DFT results

We ran PBEsol on the neutral point defect v_Ir in Nb3Ru7Ir2 in P-4m2 (supercell size: 48 atoms) (remark: doubtful: the average over energy may be far from the value at the Fermi level itself, and can even change the other way) and found that its near-Fermi-level density of states (DOS, window half-width ≈ 0.4 eV) is 0.989 states/eV per atom. We ran r2SCAN on Ba substituting for Cs in Cs2Li2HfSe4 in C222 (1 in 8) and found that its substitution energy E_sub is 0.55 eV. We ran r2SCAN on the neutral point defect Ar_i in SrCu3O4 in P4/mmm (32-atom supercell, referenced to the pure elements) (remark: doubtful: the cells may be in different spin or electronic states, so their differences needn't come from the stated change) and found that its formation energy E_f is 2.17 eV. When a neutral Sc vacancy (14-fold site) in Sc2NiAl in Pmm2 (32-atom cell, from the pure elements) is calculated with r2SCAN, the formation energy E_f is 2.41 eV. We ran r2SCANh on Rh substituting for Fe in AgFe2GaTe4 in I-42m (1 in 8) (remark: doubtful) and found that its computed largest energy gap near the Fermi level is 1.044 eV and its computed energy gap between occupied and unoccupied states is 1.044 eV. When the (100) surface of PuRu2Si2 in I4/mmm (8.2 Å film) is calculated with PBEsol, the average nearest-neighbor distance is 2.486 angstrom, the film thickness (nucleus to nucleus) is 6.187 angstrom and the minimum distance between any two atoms is 2.327 angstrom. When the RuRh3(10-10) surface in P6_3/mmc (9.3 Å thick layer) is calculated with LDA (remark: doubtful: it includes the strain energy of another functional's geometry), the specific surface energy is 2.84 J m⁻². We ran LDA on the neutral point defect Al_Ca in Ca3AuAl3Ge2 in P31m (supercell size: 27 atoms) and found that its near-Fermi-level density of states (DOS, window half-width ≈ 0.4 eV) is 0.260 states/eV per atom. We ran r2SCAN on Al5N3As2 in C2 and found that its formation energy from the elements is -0.94 eV per atom. When Pb3SnSe4 in P4/mmm is calculated with HSE06, the cell volume per atom is 28.9 Å3/atom. When a (100) film of Ta2WMo6 (film thickness ~12 Å, plane indexed on the ordered lattice, Co replacing the outermost Mo atoms) is calculated with r2SCAN, the work function φ is 4.48 eV. We ran HSE06 on Ag substituting for Ni in Ti2MnIr2NiAl2 in P-4m2 (1 in 4) and found that its near-Fermi-level density of states (DOS, window half-width ≈ 0.4 eV) is 0.231 states/eV per atom.